r2SCAN+rVV10 run on ClGeY in P4/nmm finished: density = 5.17 g/cm³, energy above competing phases = 90 meV/atom, cohesive energy = 4.83 eV/atom, states at Fermi level = 0.16 per eV per atom